Task: estimate the r2SCAN+rVV10 result for a Pt substitutional on Mg (Pt_Mg) in ordered Mg₀.₅Zn₀.₅Se [P4̄m2] (alloy with an ordered atomic arrangement).
Answer: Bader charge of the Pt atom in charge state 0 0.08 e, Bader charge of the Pt atom in charge state -1 -0.23 e and Bader charge of the Pt atom in charge state -2 -0.64 e

Q: What does r2SCAN+rVV10 give for a Pt substitutional on Cd (Pt_Cd) in ordered Mg₀.₇₅Cd₀.₂₅Te [P4̄3m] (alloy with an ordered atomic arrangement)?
A: The Bader charge of the Pt atom in charge state -1 is -0.40 e and the Bader charge of the Pt atom in charge state -2 is -0.86 e.